DFT results

Hg₆TeS₂Se₃ (Cm)
functional: DFT (r2SCAN)
remark: doubtful: it includes the strain energy of another functional's geometry
ΔHf: -0.10 eV/atom